r²SCAN predicts that a tantalum substitutional on copper (TaCu) in cuprite cuprous oxide has a dNN(Ta–O) at q = -2 of 1.81 Å and an off-center distance of the Ta dopant, charge state -2 of 0.18 Å.